Simulation summary

Ti6CrCo5 [Cmmm] by r2SCAN meta-GGA => magnetisation 0.22 T, spin polarisation at Fermi level 60 %
Tl3CuCd2F9 [C2/m] by r2SCAN meta-GGA => magnetisation 0.049 T
CaCuCl<sub>4</sub> [P2<sub>1</sub>/c] by r²SCAN+U+rVV10 => magnetisation 0.081 T
Pb2CdPtO6 [Cmmm] by r2SCAN meta-GGA => magnetisation 0.010 T, spin polarisation at Fermi level -41 %
Co<sub>4</sub>Si [P-1] by r2SCAN meta-GGA => magnetisation 1.35 T, spin polarisation at Fermi level -56 %
TiFePt<sub>14</sub> [P4/mmm] by r2SCAN meta-GGA => magnetisation 0.27 T, spin polarisation at Fermi level -2 %
Ag<sub>3</sub>Fe(CN)<sub>6</sub> [P-31m] by r2SCAN meta-GGA => magnetisation 0.041 T
La<sub>8</sub>Ti [I4/mmm] by r2SCAN meta-GGA => magnetisation 0.028 T, spin polarisation at Fermi level -15 %
Cs<sub>2</sub>CdU<sub>3</sub>O<sub>12</sub> [R-3m] by r2SCAN meta-GGA => magnetisation 0.064 T, spin polarisation at Fermi level -61 %
V<sub>4</sub>CrFe [P4/mmm] by r2SCAN meta-GGA => magnetisation 0.032 T, spin polarisation at Fermi level -32 %
ZnCrTi(PO4)3 [R3c] by r²SCAN+U => magnetisation 0.16 T
Fe<sub>2</sub>Pd<sub>4</sub>Au<sub>3</sub> [C2/m] by r2SCAN meta-GGA => magnetisation 0.63 T, spin polarisation at Fermi level -55 %